r2SCAN+rVV10//rev-vdW-DF2 predicts that the reaction Ru(Me-amd)2(CO)2* → Ru(Me-amd)2(CO)* + CO* on Ru(0001) precovered with 4.4 C2H5 per nm² (1.59 nm² cell, Me-amd: N,N'-dimethylacetamidinate) (remark: the same calculation in rev-vdW-DF2 missed its lab check on clean surfaces' barriers; the barrier may be too high, as the path starts above the reactants' lowest state; the layer rearranges into a higher form than its reference, and a lower one may exist; the search may have missed a lower arrangement of the layer) has a transition-state energy relative to the gas-phase reactant of -1.96 eV.